Computed values

According to r²SCAN+rVV10 on rescaled r²SCAN geometries, fluorine in an interstitial position in cubic NbC (Fm-3m) (lowest-energy site, F referenced to HF with H2 as by-product) (remark: not checked against measurements; the defect's cell may have distorted, which slightly raises its energy) has an E_sol (no ZPE) of 4.07 eV and a solution energy including r2SCAN zero-point energy of 4.01 eV. According to PBEsol on r²SCAN geometries, platinum-site osmium in cubic PtAl2 (Fm-3m) (Δμi ≤ 0 and vacancy E_f ≥ 0 as the only bounds on the rich limits, no limits from other compounds) (remark: not checked against measurements) has an Os impurity formation energy in the Pt-rich limit, referenced to bulk Os of 2.25 eV and an Os impurity formation energy in the Al-rich limit, referenced to bulk Os of -0.35 eV. According to RPBE on r²SCAN geometries, Sn on B's site in NbB2 (P6/mmm) (remark: not checked against measurements) has a Sn impurity formation energy, referenced to bulk Sn and bulk B of 8.35 eV. At the optB86b-vdW on r²SCAN geometries level, aluminum-site rhenium in cubic RhAl (Pm-3m) (Δμi ≤ 0 and vacancy E_f ≥ 0 as the only bounds on the rich limits, no limits from other compounds) (remark: not checked against measurements) shows a Re impurity formation energy in the Rh-rich limit, referenced to bulk Re of 2.26 eV and a Re impurity formation energy in the Al-rich limit, referenced to bulk Re of 4.00 eV.